Computed values

Task: estimate the optB88-vdW//rev-vdW-DF2 result for the conversion of adsorbed Ir(CH2CHCH2)2 and adsorbed hydrogen into adsorbed Ir(CH2CHCH2) and adsorbed CH3CHCH2 on Al/Ir-terminated IrAl(110) (remark: the same calculation in rev-vdW-DF2 missed its lab check; a bond is so stretched that an adsorbate may be little more than its pieces; the path may not begin at the reactant's pose).
Answer: activation barrier from the separately adsorbed reactants 0.80 eV

Q: What does HSE06+rVV10 on r²SCAN+rVV10 geometries give for one Ag adatom on free-standing monolayer h-BN with a tetravacancy (one N and its three neighbours removed) with O substituted at all 6 rim sites (adsorbed state, 68-atom supercell of the sheet)?
A: The highest filled level relative to the vacuum (on the atom's side) is -3.60 eV and the lowest empty level relative to the vacuum (on the atom's side) is -2.07 eV.

Q: What does HSE06 give for Al,Ti-codoped polar orthorhombic (Pca2_1) ZrO2 with Al on 12.5% and Ti on 6.25% of the cation sites and compensating vacancies on 3.12% of the O sites (σ = 0, single SQS configuration, Zr26Al4Ti2O62) (remark: the polar phase is strongly distorted)?
A: The mean static permittivity (at fixed strain) is 25.3, the static permittivity along the long axis a (at fixed strain) is 21.0, the static permittivity along b (at fixed strain) is 26.4 and the static permittivity along the polar axis c (at fixed strain) is 28.4.

Q: What does LAK give for Ca2Rh5B4 [No. 69] (relaxed using the r2SCAN functional, a the shortest axis and c the longest)?
A: The ballistic conductance per area (across the (001) plane) is 0.432 ×10¹⁵ S/m², the ballistic conductance per area (across the (100) plane) is 0.408 ×10¹⁵ S/m², the ballistic conductance per area (across the (010) plane) is 0.368 ×10¹⁵ S/m², the ballistic conductance per area (across the (110) plane) is 0.407 ×10¹⁵ S/m², the ballistic conductance per area (across the (101) plane) is 0.416 ×10¹⁵ S/m² and the ballistic conductance per area (across the (011) plane) is 0.423 ×10¹⁵ S/m².

Task: estimate the RPBE result for an ordered alloy with Cd substituting for 1 of 8 Al atoms in aluminum nitride [No. 186] (wurtzite phase, neutral Al7CdN8 cell with P3m1 symmetry, sheared on the (10-10) plane in the [-12-10] direction, all other stresses relaxed to zero) (remark: not checked against measurements; earlier instabilities weren't tested).
Answer: ideal shear strength (first peak of the true stress) 14.4 GPa, engineering shear strain at the peak stress 24.5 % and change in the ideal shear strength from the pure host's -19.9 %

Task: estimate the harmonic transition-state theory on rev-vdW-DF2 result for CH3CH(CH)CH3* → CH3CH(C)CH3* + H* on Al/Ni-terminated NiAl(110) (remark: this method missed its lab check on barriers).
Answer: log10 of the forward rate constant in s⁻¹ (200 °C) 10.7, log10 of the forward rate constant in s⁻¹ (300 °C) 11.2, log10 of the forward rate constant in s⁻¹ (400 °C) 11.5 and log10 of the backward rate constant in s⁻¹ (300 °C, per site at unit coverages) 7.5

Task: estimate the scalar-relativistic r²SCAN result for a single gas-phase pair of neutral H and Sc atoms (lowest state found, referenced to the free atoms) (remark: not checked against measurements).
Answer: interaction energy (1.2 Å apart) 0.755 eV, interaction energy (1.3 Å apart) -0.476 eV and interaction energy (1.4 Å apart) -1.330 eV

Task: estimate the r²SCAN+rVV10//rev-vdW-DF2 result for the reaction CHC(O)CF2O* → CHC(CF2)O* + O* on Cu(111) (remark: not checked against measurements).
Answer: reaction energy (each species adsorbed separately) 1.47 eV